Simulation summary

Task: estimate the HSE06 result for the Zr–Zr complex (Zr_Al–Zr_Al) in aluminium nitride (AlN) (charge +1, spin 1/2, about Cs symmetry, nucleus: Al with 4 N at 1.86 to 1.90 Å, 3.15 Å from the atom with the most spin, mean of 2 alike) (remark: the isotropic part lacks core polarization).
Answer: isotropic component of the aluminum-27 hyperfine interaction 13.3 MHz and ²⁷Al dipolar hyperfine coupling b (A_∥ = a_iso + 2b) 0.76 MHz